First-principles data

compound  case  theory  CBM depth below vacuum [eV]
ZrSSe  two-dimensional crystal  LDA  5.44